Computed values

HSE06 run on monoclinic Pt3Si, Pb_Si, 1/8 substitution finished: substitution energy = 2.68 eV
r2SCAN run on Sr3GeO5 in I4/mcm, Ga_Ge, 1/4 substitution finished: substitution energy = 1.49 eV
PET-MAD-S 1.6 (machine-learned potential) run on TiPtGa in P63/mmc, Zr substituting for Ti, 1 in 12 finished: substitution energy = -0.17 eV
rVV10 run on aluminum in I4/mmm, Au_Al, 1/36 substitution (remark: doubtful: it includes the strain energy of another functional's geometry) finished: substitution energy = -0.36 eV